Simulation summary

According to HSE06 on r2SCAN+rVV10 geometries, HfO2 (polar orthorhombic, Pca2_1) co-doped with La on 6.25% and Ce on 3.12% of cation sites, with charge-compensating vacancies on 1.56% of the O sublattice (stress-free cell, one SQS of composition Hf29La2CeO63, uniform +P to -P reversal, polar ↔ spacer layers) (remark: another path to the same state is lower) has a calculated energy band gap (at the transition state) of 4.04 eV.
According to DFT (r2SCAN), Na migration by the interstitial mechanism in zinc-blende GaAs (F-43m) (path: the lowest for long-range travel, charge +1) has a migration barrier Em of 1.01 eV.
According to transition-state theory on HSE06-D3(BJ)//r2SCAN+rVV10, the reaction Ru(PhEt)(Et-chd·H)* + H2 → Ru(Et-chd·H)(H2)* + PhEt (with the co-reactant's H-H bond parted) on amorphous TiO2 slab with a coverage of 4.1 OH nm⁻², holding the O-Ru(PhEt)(Et-chd·H)* complex from addition of Ru(PhEt)(Et-chd) to O-H* (at a gas pressure of 10 Pa, in a 1.46 nm² simulation cell) (remark: not checked against measurements; a lower path may exist; from a constrained structure, not a true saddle; one patch of a glass that a learned potential made; the precursor's own reaction is doubtful; with estimated vibrations) has an Arrhenius activation energy for reaction from the adsorbed state (250 °C) of 0.41 eV, a log k (base 10, k in s⁻¹) for the surface reaction from the adsorbed state at 250 °C of 7.6 and a decadic logarithm of the reaction probability per incident molecule at 250 °C of -6.2.
At the DFT (r2SCAN) level, slip along [001] on the (010) plane of nickel monosilicide (NiSi) (Pnma) (interplanar spacing at the slip plane 1.67 Å, lattice parameters b < a < c) (remark: not checked against measurements) shows an unstable stacking energy, atoms relaxed only perpendicular to the fault plane of 1927 mJ/m², a fractional slip displacement at the energy maximum, relaxed only along the plane normal of 0.29 and an ideal shear strength (atoms relaxed only normal to the slip plane) of 21.69 GPa.